DFT results

Sn2CoCu5 (Pmm2), at 2.5 GPa by PET-OMat-S (machine-learned potential) => volume per atom 13.8 Å3/atom
Ga4PAs3 (Pc), +3% biaxial strain in the (010) plane by GFN1-xTB (tight binding) => ΔE vs. the undeformed cell 15.11 meV atom⁻¹, mean in-plane normal stress in the tension-positive convention 3.312 GPa
Co3C (Pnma), -2.4% uniaxial strain along [100] by PBEsol => volume per atom 8.7 Å3/atom
In4Te2SeS (P3m1) by PET-OMat-S+D3(BJ) (machine-learned potential) => modulus of rigidity (Hill average) 12.75 GPa, modulus of elasticity (Hill average) 33.04 GPa, elastic modulus C11 56.45 GPa, elastic modulus C12 21.00 GPa, elastic modulus C13 13.31 GPa, elastic modulus C33 39.97 GPa